Compound	Functional	Remark	Total dielectric constant (electronic + ionic)
amorphous Si88Mg12 oxynitride with 19% N	r2SCAN	a learned potential made the glass	5.50
amorphous In$_{0.55}$Sn$_{0.27}$Ga$_{0.1}$Zn$_{0.08}$O$_x$	r2SCAN	a learned potential made the glass	14.5
amorphous tin zinc indium oxide (Sn$_{0.46}$Zn$_{0.32}$In$_{0.22}$O$_{1.57}$)	r2SCAN	a learned potential made the glass	16.7
amorphous Hf-Zr-Si-O-N (cation ratio Hf:Zr:Si = 55:25:20, N/(N+O) = 0.28)	r2SCAN	a learned potential made the glass	19.1
amorphous Si–As–Sb–Se (24 at.% Si, 15 at.% As, 10 at.% Sb and 51 at.% Se)	r2SCAN	a learned potential made the glass	8.43
amorphous Ta60Zr32Ba8 oxide	r2SCAN	a learned potential made the glass	20.2
amorphous Al30Si26La22Na22 oxide	r2SCAN	a learned potential made the glass	10.1
amorphous Ta$_{0.66}$Hf$_{0.17}$Ti$_{0.17}$O$_x$	r2SCAN	a learned potential made the glass	20.2
amorphous zinc indium oxide (Zn$_{0.59}$In$_{0.41}$O$_{1.205}$)	r2SCAN	a learned potential made the glass	14.0
amorphous Hf$_{0.38}$Al$_{0.37}$La$_{0.25}$O$_x$	r2SCAN	a learned potential made the glass	17.3
amorphous Sb40S60	r2SCAN	a learned potential made the glass	19.6
amorphous Zn37Ga36In27 oxide	r2SCAN	a learned potential made the glass	13.5